Simulation summary

When an O atom (bonded to H and O; accepting an H bond from N, donating an H bond to O) of intact adsorbed H2O2 on aminated m-HfO₂(001) with 3.8 bridging NH₂/nm² and 3.8 bridging OH/nm² (coverage 0.95 per nm²) is calculated with PBEsol ΔSCF on r2SCAN+rVV10 geometries (remark: its lab check passed, but had no case like this; the surface is metastable, as it has a lower form; less sure, as electrons probably drifted into a level that the hole pulls down), the O 1s binding energy (referenced to the vacuum level of the adsorbate-free surface, calibrated to one measured line) is 537.65 eV and the oxygen 1s core-electron binding energy shift (ΔCEBE) from the same level in the substrate is 2.84 eV.

We ran r2SCAN+rVV10//rev-vdW-DF2 on the surface reaction SiH₂Cl₂* → SiH₂Cl* + Cl* on silicon-terminated CoSi₂(111) precovered with 1.3 iPr-amd/nm² (1.49 nm² cell, iPr-amd: N,N'-diisopropylacetamidinate) (remark: not checked against measurements) and found that its reaction energy for separately adsorbed reactants and products is -1.17 eV.